Simulation summary

Crystal & Symmetry & System & Theory & Remark & Result & experimental value \\
\hline
Al2RhW & Cmmm, orthorhombic & - & r²SCAN & - & Debye temperature from elastic constants 389.9 K & - \\
(0 1 0) Ga2Pd6Sc surface & C2/m, monoclinic & 4.5 Å thick film & r²SCAN & - & ⟨dNN⟩ 2.556 Å; film thickness measured between the outermost atomic centers 2.385 Å; minimum interatomic distance 2.528 Å & - \\
(10-10) dihafnium silicide surface & P-62m, hexagonal & 18.8 Å thick film & SevenNet-l3i5 (machine-learned potential) & - & surface formation energy 1.7 J/m² & - \\
As2BGa & P3m1, trigonal & Se_{As} (site 3 of 6), sublattice concentration 1/24 & HSE06 & doubtful & net spin magnetization integrated over the cell 0.000 Bohr magnetons; maximum site-projected spin moment 0.000 Bohr magnetons & - \\
SnC2O4 & C2/c & As substituting for Sn, 1 in 6 & rVV10 & - & net spin magnetization integrated over the cell 1 Bohr magnetons; maximum site-projected spin moment 0.051 Bohr magnetons & - \\
(0 1 0) La2PtSn2 surface & C2/m, monoclinic & 9.3 Å thick film & BEEF-vdW & - & D(E) averaged from about 0.2 eV below to about 0.2 eV above EF 0.960 states/eV per atom & - \\
(1 0 0) AlNaSe2 surface & I4/mcm, tetragonal & 15.1 Å thick film & HISS & - & ionization potential 7.1 eV & - \\
(1 1 0) indium phosphide surface & - & 10.4 Å thick film & PBEsol & - & calculated smallest valence-to-conduction band gap at the same k-point 1.114 eV & bulk InP (zinc blende, F-43m): band gap = 1.34 eV (300 K) \\
(0 1 0) GaO3V surface & Cmcm, orthorhombic & 12.1 Å thick film & BEEF-vdW & not the ground state & D(E) averaged from about 0.2 eV below to about 0.2 eV above EF 0.456 states/eV per atom; spin polarization around the Fermi energy 100 %; maximum site-projected spin moment 1.898 Bohr magnetons & - \\
(1 1 0) AlIr2W surface & P4/mmm, tetragonal & 4.0 Å thick film & r²SCAN+SOC & - & calculated band gap 0.0 eV & - \\
MoSi6TaW & I4mm, tetragonal & neutral v_{Si} (next to 4 Mo, 5 Si and 1 W), 36-atom simulation cell, with respect to the elemental phases & r²SCAN & doubtful & formation energy 3.0 eV & - \\
BiSbZr6 & Pm-3, cubic & As_{Bi}, sublattice concentration 1/4 & PBEsol & - & energy of substitution -0.8 eV & - \\